Simulation summary

Task: estimate the r2SCAN result for O vacancy with added N near the amorphous ZrO₂/amorphous SiO₂ interface (within non-crystalline ZrO₂, 1.2 Å from interface no. 1) (remark: one site in one model; not checked against measurements).
Answer: dissociation energy for release of a free N atom, defect charge q = 0 in both initial and final states 5.65 eV and energy released on binding a free N atom, with the Fermi level at the conduction-band minimum of amorphous ZrO₂ 8.43 eV